When Al3V3O8 (R-3m) (species: O2) is calculated with r2SCAN, the reaction energy for O2 evolution is 9.18 eV per molecule and the first-step weight loss due to O2 release is 13.8 %. We ran r²SCAN+rVV10 on tetragonal CuCaSb (P4/nmm, No. 129) and found that its area-averaged γ of the equilibrium crystal shape (ECS) is 0.74 J/m^2, its Wulff shape flatness is 1.38, its equilibrium crystal shape (ECS) elongation is 1, its particle sphericity from the Wulff construction is 0.90 and its formation energy of a 5-nanometer particle is -0.595 eV atom⁻¹. When Pd5Cd (C2/m) is calculated with r2SCAN, the computed E_g is 0.00 eV. When a neutral Mn monovacancy in hexagonal Bi2MnY (P63/mmc, No. 194) is calculated with r2SCAN, the M_tot(with vacancy) − M_tot(pristine) is -4.36 μ_B. When tetragonal CuKGeP2 (I-4m2, No. 119) is calculated with r2SCAN, the magnetic moment per atom is 0.00 μB/atom. We ran r2SCAN on trigonal Zn3LaAs3(0001) surface (P-3m1, No. 164) and found that its surface formation energy is 0.21 J/m^2. When monoclinic BiNbO4 (bismuth niobate) (P2/c, No. 13) is calculated with HSE06, the computed E_g is 3.32 eV. As measured, BiNbO4 (phase not stated) has a band gap of 2.6 eV. We ran HSE06 on cubic ordered Ba0.5Ca0.5Te (Fd-3m, No. 227) and found that its computed E_g is 2.11 eV. We ran r²SCANh on triclinic W4PoTe11O48 (P-1, No. 2) and found that its computed E_g^SOC is 2.71 eV, its crystal density is 6.85 g/cm3 and its E_hull (compound itself excluded from the hull) is 38 meV atom⁻¹. When orthorhombic GaMgON (Pca21, No. 29) is calculated with HSE06, the computed minimum direct energy gap is 3.44 eV. When rhombohedral ScMg2BiO6 (R3, No. 146) is calculated with HSE06, the computed E_g is 3.50 eV. We ran r²SCAN+rVV10 on monoclinic HfNa2Te3 (C2/m, No. 12) and found that its ΔH_f is -1.09 eV atom⁻¹. We ran r²SCAN+rVV10 on trigonal Mg3Tl2Te4 (P-3m1, No. 164) and found that its ΔH_f is -0.75 eV atom⁻¹. When MnHf3Se7 (P-3) is calculated with r²SCAN+U, the area-averaged γ of the equilibrium crystal shape (ECS) is 0.32 J/m^2, the percentage of total facet area from the dominant form in the equilibrium morphology is 51 %, the Wulff shape flatness is 2.95, the equilibrium crystal shape (ECS) elongation is 1, the particle sphericity from the Wulff construction is 0.76 and the formation energy of a 5-nanometer particle is -1.341 eV atom⁻¹. When triclinic PdAc6I10(001) surface (P-1, No. 2) is calculated with r2SCAN, the ΔE_ads of undissociated H2 at the r²SCAN level is -0.05 eV. When NbCoAl (Pnma) is calculated with r2SCAN, the modulus of elasticity in shear is 97 GPa and the Young's modulus of elasticity is 246 GPa. We ran HSE06 on orthorhombic BeSiN2 (beryllium silicon nitride) (Pmc21, No. 26) and found that its computed E_g is 5.62 eV. We ran r2SCAN on the (001) surface of Mg7RuMo16O56 (P1) and found that its surface formation energy is 0.22 J/m^2. When rhombohedral ordered GaTe0.5Se0.5 (R3m, No. 160) is calculated with r2SCAN, the magnetic moment per atom is 0.00 μB/atom. We ran learned potential, on a structure that it relaxed and DFT didn't on the (001) surface of ZrIrZn (Cmcm) and found that its E_ads of CO (MLIP energy and geometry, no DFT relaxation) is -1.64 eV. We ran r2SCAN on tetragonal Cu2Pd2Lu5(109) surface (I4/mmm, No. 139) and found that its work function Φ is 3.39 eV. We ran the RPA on formation and cohesion (on r²SCAN's orbitals) on trigonal ReTi2 (P-3m1, No. 164) and found that its RPA atomization energy per atom is 5.98 eV atom⁻¹. When tetragonal TiClF3 (I41/a, No. 88) is calculated with r2SCAN, the ΔH_f is -3.17 eV atom⁻¹. We ran r2SCAN on trigonal Sn2CuNi (P-3m1, No. 164) and found that its crystal density is 8.43 g/cm3, its E_hull (compound itself excluded from the hull) is 11 meV atom⁻¹, its E_coh is 3.88 eV atom⁻¹ and its electronic density of states at the Fermi level N(E_F) is 0.37 per eV per atom. When triclinic Au7Cu11Si2(101) surface (P1, No. 1) is calculated with r2SCAN, the surface formation energy is 1.26 J/m^2. When cubic ScSr2AsO6 (Fm-3m, No. 225) is calculated with HSE06, the computed minimum direct energy gap is 5.33 eV. When monoclinic Ba8Ge19WSi12O72 (Pm, No. 6) is calculated with r2SCAN, the ΔH_f is -2.45 eV atom⁻¹. We ran r²SCAN+U on YFe2O5 (Pmmn) and found that its volume per atom is 12.3 Å³/atom. When tetragonal Pa4Lu3LaO16(111) surface (P-4m2, No. 115) is calculated with r2SCAN, the surface formation energy is 1.09 J/m^2. We ran HSE06 on triclinic BiSbF8 (P-1, No. 2) and found that its computed minimum direct energy gap is 6.13 eV, its computed E_g^SOC is 5.54 eV, its crystal density is 4.87 g/cm3 and its E_hull (compound itself excluded from the hull) is -54 meV atom⁻¹. We ran the study of adsorption in HSE06+D4 (starting from r²SCAN's structures) on hexagonal BiTi2As(10-10) surface (P63/mmc, No. 194) and found that its energy change on chlorine adsorption using the HSE06 hybrid functional with Grimme's D4 dispersion is -1.66 eV. When rhombohedral Co3Y (R-3m, No. 166) is calculated with r2SCAN, the area-averaged γ of the equilibrium crystal shape (ECS) is 1.66 J/m^2, the percentage of total facet area from the dominant form in the equilibrium morphology is 33 %, the Wulff shape flatness is 1, the equilibrium crystal shape (ECS) elongation is 1.01, the particle sphericity from the Wulff construction is 0.95 and the formation energy of a 5-nanometer particle is 0.104 eV atom⁻¹.